At the DD-r2SCAN level, the niobium-nitrogen pair (Nb<sub>Hf</sub>–N<sub>O</sub>) in monoclinic HfO<sub>2</sub> (P2<sub>1</sub>/c) (ground-state configuration in each charge state) (remark: the pair may not be bound; the supercell may bias an open shell's anisotropy; not checked against measurements) shows a slope of the formation energy with tensile biaxial strain in the (001) plane (charge -2, Fermi level at the valence band top) of -120 meV/% and a slope of the formation energy with tensile strain under uniaxial stress along [100] (charge -2, Fermi level at the valence band top) of -134 meV/%.